1. Mn2Ni4InSb [#166], (0001) plane strained biaxially by +1%: PBE lattice constant a 4.332 Å, c-axis lattice parameter 20.86 Å, volumetric mass density 8.541 g cm⁻³, average nearest-neighbor distance 2.592 Å, shortest Mn–neighbor distance in the first coordination shell 2.590 Å, longest Mn bond length in the first coordination shell 3.082 Å
2. HfTa3C4 [#221], (111) plane strained biaxially by +3%: RPBE mean density of states in a window of roughly ±0.2 eV centred on E_F 0.301 states/eV per atom, strain energy per atom 35.66 meV per atom, direction-averaged in-plane stress σ_ip (positive for tension) 15.84 GPa
3. YSc2InN4 [I-4m2], -2% uniaxial strain along [001]: r2SCAN calculated smallest direct gap 1.105 eV
4. InAlN2 [#156], +1% uniaxial deformation along [0001]: GW (G0W0@PBE) calculated smallest direct gap 1.639 eV [experimental value: Al0.5In0.5N (alloy, wurtzite, P63mc): optical gap 2.56 eV (film, sputtered on sapphire, degenerate n-type 10^20-10^21 cm-3, Burstein-Moss shifted)]